Simulation summary

When the point defect Coᵢ in corundum (alumina) (charge 0, spin 1/2, about C1 symmetry, nucleus: O with 4 Al at 1.89 to 2.00 Å and 1 Co at 2.24 Å, 2.24 Å from the atom with the most spin) is calculated with HSE06 hybrid DFT (remark: this charge is never the stable one), the isotropic ¹⁷O hyperfine coupling a is -31.9 MHz, the axial ¹⁷O hyperfine coupling b (A∥ = a + 2b) is -4.39 MHz, the quadrupole coupling eQVzz/h of ¹⁷O is 2.04 MHz, the field-gradient asymmetry η is 0.30, the net spin on the atom (in its Voronoi cell) is 0.022 electrons and the net s spin on the atom (in its PAW sphere) is 0.003 electrons.

We ran PBEsol on HSE06 geometries on an O vacancy (charge 0; 6.2 Å into the amorphous SiO2 from the interface; nearest its centre are Si at 1.3 Å, Si at 1.4 Å and O at 2.2 Å) in a stack of m-HfO₂(001)/a-SiO₂ heterostructure (remark: atoms' shifts narrowly missed their lab check; one small model of the interface) and found that its initial-state O 1s binding-energy shift caused by the defect (one atom 3.7 Å from the defect's centre) is -0.01 eV, its initial-state Si 2p binding-energy shift caused by the defect (one atom 3.8 Å from the defect's centre) is 0.08 eV, its initial-state Si 2p binding-energy shift caused by the defect (one atom 3.9 Å from the defect's centre) is 0.00 eV, its initial-state O 1s binding-energy shift caused by the defect (one atom 4.0 Å from the defect's centre) is -0.04 eV and its initial-state O 1s binding-energy shift caused by the defect (one atom 4.1 Å from the defect's centre) is 0.05 eV.

When Ba on Hf's site next to Ti on Hf's site in monoclinic HfO2 in P21/c (charge -1, spin 1/2, about C1 symmetry, nucleus: Ba with 8 O at 2.37 to 3.14 Å, part of the defect, 4.39 Å from the atom with the most spin) is calculated with r2SCAN on HSE06 geometries (remark: this charge is never the stable one; the isotropic part lacks core polarization), the isotropic ¹³⁷Ba hyperfine coupling a is 55.6 MHz and the axial ¹³⁷Ba hyperfine coupling b (A∥ = a + 2b) is 16.1 MHz.

We ran r2SCAN meta-GGA on an N dangling bond (backed by three Ga) with added F near the interface of Al2O3 on Al0.25Ga0.75N(0001) (1.2 Å into the Al0.25Ga0.75N from interface 2, the N face, (000-1), of Al0.25Ga0.75N against Al2O3) (remark: one site in one model; a lower structure may be missing; the passivant doesn't stay bonded at the defect; the defect moves or rebonds away from this site; its depth differs with its charge; the same calculation in HSE06 missed its lab check) and found that its transition level above valence band of Al0.25Ga0.75N (0/-1) is 0.49 eV and its transition level above valence band of Al0.25Ga0.75N (-1/-2) is 1.41 eV.